When a (10-10) slab of Ba2TiMnSe6 (barium titanium manganese selenide) (space group P-3m1, No. 164) (6.0 Å film) is calculated with DFT-PBEsol (remark: not the ground state), the near-Fermi-level density of states (DOS, window half-width ≈ 0.2 eV) is 0.295 states/eV per atom, the electron spin polarization in an energy window around E_F is 1.92 % and the highest spin moment of any atom is 2.672 μ_B.

We ran r²SCAN+D3(BJ) on a (010) slab of gallium monoxide (GaO) (space group Immm, No. 71) (9.9 Å film) and found that its electron affinity χ is 2.90 eV.